Computed values

Task: estimate the DFT (r2SCAN) result for a Ga atom (bonded to 4 O; 2.89 Å from the defect) at interstitial H (charge -1; as H on metal; nearest metals Ga at 1.7 Å, Ga at 2.0 Å, Zn at 2.9 Å, Ga at 2.9 Å and Ga at 3.4 Å) in amorphous InGaZnO4 of low density (5.53 g/cm³) (remark: not checked against measurements; a learned potential made the glass; usually not the lowest form at this charge; includes a lasting rearrangement of the glass; without the cell's charged background, about 0.2 eV higher per unit of positive charge; with the core hole its sign may differ).
Answer: initial-state Ga 1s binding-energy shift (relative to its element's mean in the defect-free film) -0.35 eV and initial-state Ga 1s binding-energy shift (relative to the same atom without the defect) -0.36 eV